First-principles data

crystal & system & theory & remark & core-level Xe 3d5/2 binding energy (from the Fermi level, calibrated to one measured line) [eV] \\
\hline
bare, unpassivated (001) surface of the C54 polymorph of TiSi$_2$ & Xe atom (bonded to Ti of the surface) of reacted XeF2 (split into Xe (on Ti) and 2 × F (on Ti)), adsorbed at a surface density of 0.64 × 10¹⁴ per cm² & r2SCAN ΔSCF on r2SCAN+rVV10 geometries & its lab check passed, but had no case like this; the thin slab distorts; the surface is metastable, as it has a lower form; other products may be lower & 671.09 \\